{"compound": "potassium iron oxide (K3FeO2)", "space_group": "P4_12_12, tetragonal", "method": "DFT-HSE06", "calculated direct gap Eg^dir [eV]": 2.63}
{"compound": "YMnCuGe2", "space_group": "I-4m2", "method": "DFT-r2SCAN", "E_f [eV atom⁻¹]": -0.55}
{"compound": "intermetallic Sr2ZnSn3", "space_group": "Cm, monoclinic", "method": "DFT-r2SCAN", "ε2 at 0.5 eV excluding the intraband (Drude) term": 9.7, "ε2 at 0.75 eV excluding the intraband (Drude) term": 9.9, "ε2 at 1 eV excluding the intraband (Drude) term": 25, "ε2 at 1.25 eV excluding the intraband (Drude) term": 25, "ε2 at 1.5 eV excluding the intraband (Drude) term": 15, "ε2 at 2 eV excluding the intraband (Drude) term": 18}
{"compound": "thallium lanthanum chromium oxide (TlLaCr2O8)", "space_group": "P4/nnc, tetragonal", "method": "DFT-r2SCAN", "magnitude of the O quadrupole coupling constant [MHz]": 2.18, "highest zero-field quadrupole resonance frequency of the O nuclei [MHz]": 0.633}